Calculated properties

At the MN15-L level, Pt3In (space group I4/mmm) shows a DOS within ~0.2 eV of E_F of 0.715 states/eV per atom and an avg. Fermi velocity v_F of 4.180 10⁵ m/s. According to HSE06+D3, C6H6N4O2 (space group P-1) has a computed electronic band gap of 3.93 eV. At the r2SCAN meta-GGA level, W2MoSi2 (space group P4/mbm) shows a density of 12.09 g/cm3, an average nearest-neighbour interatomic distance of 2.509 Å, an a of 6.551 Å, a cell length c of 3.327 Å and a ⟨d_NN⟩ (W site, 6-fold coordination) of 2.546 Å. At the GFN1-xTB (tight binding) level, NbMoS4 (space group P2/m) shows an average volume per atom of 17.0 Å³ per atom. According to GGA-PBEsol, RbMg4Sb3 (space group P4/mmm) has a directional harmonic mean hole mass ⟨1/m_h*⟩⁻¹ of 0.522 m_e. According to HSE06 hybrid DFT, Ca2TaPbO6 (space group R3) has a computed electronic band gap of 0.00 eV. At the revM06 level, NdSCl (space group P4/nmm) shows a maximum local spin moment of 3.198 μ_B. At the GGA-PBEsol level, WTeO6 (space group P3) shows a median ħω of optical transitions of 4.638 eV and an energy per atom referenced to the R-3 atomic arrangement of -4.907 meV per atom. At the GGA-PBEsol level, FeTi2S4 (space group Fd-3m) (pressurized to 4 GPa) shows a magnetic moment of 0.00 μ_B/atom. According to HSE06+D3, C6H6Se4 (space group P21) has a shortest H nearest-neighbour distance of 1.084 Å and a distance from H to its farthest first-shell neighbor of 1.097 Å. At the GGA-PBEsol level, Ni3Ti-type HfPd3 shows a computed electronic band gap of 0.00 eV. According to r2SCAN meta-GGA, Hf6Ga2Ge (space group P4/mmm) has a formation energy of 0.09 eV per atom. At the r2SCAN meta-GGA level, CaGa4O7 (space group C2/c) (uniaxial strain ε = +0.8% along [100]) shows a distance from Ca to its farthest first-shell neighbor of 2.371 Å and an average transverse strain of -0.252 %. At the PET-OMat-S (machine-learned potential) level, MnPt7 (space group I4/mmm) shows a polycrystalline shear modulus in the Voigt-Reuss-Hill approximation of 57.40 GPa, a modulus of elasticity (Hill average) of 157.0 GPa, an isotropic Poisson ratio (VRH) of 0.368, an isotropic aggregate V_P of 3.793 km/s, a transverse elastic wave velocity in the polycrystal of 1.734 km/s and a θ_D from elastic constants of 233.6 K. According to mBEEF, CoAu5In2Bi2 (space group P3m1) (remark: doubtful) has a DOS within ~0.2 eV of E_F of 0.419 states/eV per atom. At the PET-OMAD-S (machine-learned potential) level, SrRu2Se6 (space group P-31m) shows a single-crystal elastic constant C44 of 42.44 GPa, an isotropic Poisson ratio (VRH) of 0.325, an isotropic aggregate V_P of 4.343 km/s, a transverse elastic wave velocity in the polycrystal of 2.212 km/s and a θ_D from elastic constants of 262.6 K. At the PET-OMat-S+D3(BJ) (machine-learned potential) level, Ga2AlAs3 (space group Cm) shows a θ_D from elastic constants of 338.6 K. At the OFR2 level, Ni2CrTaO6 (space group R3) shows a computed electronic band gap of 1.37 eV. According to HSE06+D3(BJ), Pt5PdS12 (space group C2/m) (uniaxial strain ε = -0.8% along [100]) has an average electron effective mass of 0.35 m_e. At the GGA-PBEsol level, Ta6MoCo5 (space group Immm) (remark: not the ground state) shows a formation energy of -0.11 eV per atom. According to r2SCAN meta-GGA, PbCd3Se2S2 (space group P1) (ordering with P1 symmetry, 50% of pairs unlike) (remark: doubtful: it includes the strain energy of another functional's geometry) has a total energy with respect to the Cm configuration with 64% unlike-atom pairs of 13.45 meV per atom. At the rev-vdW-DF2 level, Au2B2S2TeSe (space group C2) (remark: doubtful: the gap is so narrow that the bands may be inverted) shows a directional harmonic mean hole mass ⟨1/m_h*⟩⁻¹ of 0.498 m_e. At the HSE12 level, Ba3Cu6SiGe2 (space group C2/m) (+2.25% (001) biaxial strain) shows a DOS within ~0.4 eV of E_F of 0.253 states/eV per atom and a mean biaxial stress (tension positive) of 2.930 GPa. According to PET-OMat-S (machine-learned potential), TiNb5Ge3 (space group R3) has a lowest ω_opt(Γ) (< 0 if imaginary) of 108.4 cm^-1. According to HSE06 hybrid DFT, FeAu (space group R-3m) has a magnetic moment of 1.66 μ_B/atom. According to r2SCAN meta-GGA, HfPd4Ga3 (space group R-3m) has a DOS within ~0.2 eV of E_F of 0.478 states/eV per atom. At the r2SCAN meta-GGA level, RuPd2Pt6 (space group Immm) (remark: doubtful: the run may have ended in a false, metastable or unconverged electronic or spin state) shows a formation energy of 0.02 eV per atom. According to HSE12, Zn4AtI7 (space group Cm) has a computed smallest valence-to-conduction band gap at the same k-point of 2.665 eV. According to GGA-PBEsol, In5GaP3Sb3 (space group Pmm2) has an average volume per atom of 28.8 Å³ per atom. According to DFT-LDA, Na2ZrSO6 (space group R-3) (remark: doubtful: it includes the strain energy of another functional's geometry) has a formation energy of -2.26 eV per atom. According to DFT-LDA, Ru2NiCu5 (space group P3m1) has a DOS within ~0.2 eV of E_F of 0.838 states/eV per atom. At the MS0 level, CuMo8 (space group I4/mmm) (uniaxial strain ε = +0.5% along [110]) shows a DOS within ~0.2 eV of E_F of 0.732 states/eV per atom, an E(ε) − E(0) of 0.234 meV per atom and a σ (uniaxial, tension positive) of 1.143 GPa.